First-principles data

BaCuScTeSe₂ (Cmcm), electrons by HSE06 with spin–orbit coupling → Seebeck coefficient at 300 K and a carrier concentration of 1e+18 cm⁻³ -452 μV/K, Seebeck coefficient at 300 K and a carrier concentration of 1e+19 cm⁻³ -258 μV/K, Seebeck coefficient at 300 K and a carrier concentration of 1e+20 cm⁻³ -96 μV/K, Seebeck coefficient at 300 K and a carrier concentration of 1e+21 cm⁻³ -26 μV/K
Zn₂BeO₃ (Imm2) by DFT (r2SCAN) → minimum beryllium–oxygen bond distance d_min 1.63 Å, minimum zinc–oxygen bond distance d_min 1.96 Å
AgCuGa₂Te₂Se₂ (C2) by r2SCAN+rVV10 and r2SCAN → effective e33 along the optimum direction 0.02 C/m2, maximum longitudinal piezoelectric strain coefficient 0.4 pC/N, maximum shear piezoelectric coefficient d 2.1 pC/N, abs(dh) 0.2 pC/N, largest longitudinal piezoelectric voltage constant 3.8 mV m/N, square of the maximum thickness-mode electromechanical coupling factor 0.0 %
Pt₅PbSi (P4/mmm) by PBEsol with spin–orbit coupling → electrical resistivity at 300 K 33 μΩ cm